| Formula | Space group | System | Method | Result |
|---|---|---|---|---|
| monoclinic Al2 As3 Ga1 In3 P3 | #8 | - | PET-OMat-S (machine-learned potential) | volume 25.0 Å³ per atom |
| tetragonal ordered PbSn$_{0.5}$Ge$_{0.5}$ | #115 | uniaxially strained by -3% along [110] | r2SCAN | density of states within about 0.2 eV of the Fermi level 0.170 states/eV per atom; mean Fermi velocity 6.699 10⁵ m/s; energy relative to the unstrained cell 2.680 meV/atom; uniaxial stress, positive in tension -0.858 GPa |